Computed values

At the r²SCAN+rVV10 level, a surface O atom (bonded to 2 Al, and to In of the adsorbate; accepting an H bond from O; level with the adsorbate-free surface's top heavy atom) beside the adsorbed product of the step O-H* + InMe3 → O-InMe2* + CH4 on hydroxylated alpha-phase Al₂O₃ (0001) with 15.3 × 10¹⁴ bridging OH groups per cm² (surface coverage 0.73 nm⁻²) (remark: the product may have lower forms) shows a minimum bond distance r_min(O–Al) of 1.79 Å, a longest O-Al bond distance of 1.88 Å, an interatomic distance of the O-In bond (substrate to adsorbate) of 2.06 Å and a H···A contact length of the accepted hydrogen bond (D = O) of 2.08 Å.